Calculated properties

revTPSS run on TiTaCr₄ (space group F4̄3m) finished: average DOS within approximately ±0.2 eV of the Fermi level = 0.613 states/eV per atom
HSE06 run on LaNi₂Ga₂ (space group I4/mmm), on the lattice of LaAg2Ga2 finished: average DOS within approximately ±0.2 eV of the Fermi level = 0.597 states/eV per atom
r2SCAN run on Fe₂NiPb (space group F4̄3m) finished: average DOS within approximately ±0.2 eV of the Fermi level = 0.488 states/eV per atom, average vF = 4.884 10⁵ m/s, spin polarization near EF = -28.82 %, largest atomic spin magnetic moment = 3.042 μ_B
PBEsol run on TaNb₃Ni₂ (space group Amm2), -2.4% biaxial strain in the (100) plane, other dimensions held finished: average DOS within approximately ±0.2 eV of the Fermi level = 0.761 states/eV per atom, strain energy Es = 24.68 meV/atom, average in-plane normal stress (+ tensile, − compressive) = -11.54 GPa
PBEsol+SOC run on InAl₂SbAs₂ (space group Immm) finished: average DOS within approximately ±0.2 eV of the Fermi level = 0.461 states/eV per atom
SCAN run on Sn₃Si₂ (space group Imm2) finished: average DOS within approximately ±0.2 eV of the Fermi level = 0.040 states/eV per atom
optB88-vdW run on SnPtS₂Te₂ (space group P3m1) finished: average DOS within approximately ±0.2 eV of the Fermi level = 0.287 states/eV per atom
LDA run on TiPdGe (space group P-62m), +3.6% biaxial strain in the (0001) plane, other dimensions held finished: average DOS within approximately ±0.2 eV of the Fermi level = 0.515 states/eV per atom, strain energy Es = 42.97 meV/atom, average in-plane normal stress (+ tensile, − compressive) = 11.79 GPa
BLYP run on MgPdCuGa (space group F-43m) finished: average DOS within approximately ±0.2 eV of the Fermi level = 0.313 states/eV per atom, average vF = 10.79 10⁵ m/s
LDA run on Nb3Mo3AgAl (space group Pmm2) finished: average DOS within approximately ±0.2 eV of the Fermi level = 1.104 states/eV per atom
r2SCAN run on VCo₂Zn (space group P4/mmm), +4.5% shear strain between [110] and [001] finished: average DOS within approximately ±0.2 eV of the Fermi level = 1.039 states/eV per atom, average vF = 1.825 10⁵ m/s, strain energy Es = 6.560 meV/atom, shear stress τ = 4.145 GPa
HSE06 run on MgHf2Ir (space group Fm-3m) finished: average DOS within approximately ±0.2 eV of the Fermi level = 0.809 states/eV per atom, average vF = 2.959 10⁵ m/s